Crystal; Case; Method; Remark; Result
initially bare α-Al2O3(0001), after replacing 10.2 O per nm² by S; A = 1.37 nm² per surface cell; r²SCAN+rVV10; "a rebuilt layer, which a real surface needn't reach; from a provisional projection"; "mean ICOHP of the intact Al–O back bonds before modification, for surface Al bonded to 1 S of the added atoms -4.69 eV; mean ICOHP per intact Al–O back bond in the modified surface, surface Al carrying 1 added S -4.97 eV"
a rearranged form of amorphous SiO2 with free OH, after adsorbing 4.1 HF per nm²; 1.45 nm² cell; r²SCAN+rVV10; "a rebuilt layer, which a real surface needn't reach; from a provisional projection; one patch of a glass that a learned potential made"; "average ICOHP of the intact Si–O back bonds before surface modification (lifted surface Si bonded to 2 added F) -9.07 eV; mean post-modification ICOHP of the unbroken back bonds to oxygen for a lifted surface silicon atom bonded to 2 of the added fluorine atoms -9.27 eV"
initially clean rutile GeO2(110) with 5.6 O atoms per nm² each replaced by 2 F atoms; A = 1.07 nm² per surface cell; r²SCAN+rVV10; "from a provisional projection; sensitive to the slab's thickness"; "mean ICOHP of the intact Ge–O back bonds before modification, for surface Ge bonded to 1 F of the added atoms -6.25 eV; mean ICOHP per intact Ge–O back bond in the modified surface, surface Ge carrying 1 added F -5.32 eV"